Computed values

compound & symmetry & functional & nearest neighbours (C–S) [Å] \\
\hline
C14H19NO4S & No. 4 & r2SCAN+rVV10 & 1.82 \\